First-principles data

BEEF-vdW on rescaled rev-vdW-DF2 geometries run on substitutional Rh replacing one Ti atom at a depth of 0.2 Å beneath the TiN(100) surface (remark: the same calculation in rev-vdW-DF2 missed its lab check on pure metals) finished: ΔE_sub (Rh from Rh(s), Ti to Ti(s)) = 4.42 eV, ΔE_seg (this site minus the equivalent site at 4.2 Å depth) = -1.14 eV
RPBE on rescaled rev-vdW-DF2 geometries run on one Pd_Si substitutional defect in the outermost atomic plane of the C49-TiSi2(021) surface with Si termination, a<c<b cell choice (remark: the same calculation in rev-vdW-DF2 missed its lab check on pure metals; the real surface would probably be partly covered by its own adatoms; metastable, as the impurity lies lower away from the site) finished: ΔE_sub (Pd from Pd(s), Si to Si(s)) = -0.32 eV, ΔE_seg (this site minus the equivalent site at 5.4 Å depth) = -0.84 eV